Computed values

[detailed balance with unit sticking on r²SCAN+rVV10//rev-vdW-DF2] CH3CHO on the (110) surface of molybdenum (remark: the same calculation in rev-vdW-DF2 missed its lab check on binding energies): log10 of the rate constant for desorption in s⁻¹ at 200 °C = -7.5, log10 of the rate constant for desorption in s⁻¹ at 300 °C = -3.1, log10 of the rate constant for desorption in s⁻¹ at 400 °C = 0.0
[detailed balance with unit sticking on RPBE//rev-vdW-DF2] AlH2F on the (0001) surface of ruthenium (remark: the same calculation in rev-vdW-DF2 missed its lab check on binding energies): log10 of the rate constant for desorption in s⁻¹ at 200 °C = -13.8, log10 of the rate constant for desorption in s⁻¹ at 300 °C = -8.5, log10 of the rate constant for desorption in s⁻¹ at 400 °C = -4.9
[detailed balance with unit sticking on r²SCAN+rVV10//rev-vdW-DF2] C6H6 adsorbed on Si-terminated tetragonal MoSi2(112) (remark: the same calculation in rev-vdW-DF2 missed its lab check on binding energies): log10 of the rate constant for desorption in s⁻¹ at 200 °C = 7.6, log10 of the rate constant for desorption in s⁻¹ at 300 °C = 9.2, log10 of the rate constant for desorption in s⁻¹ at 400 °C = 10.3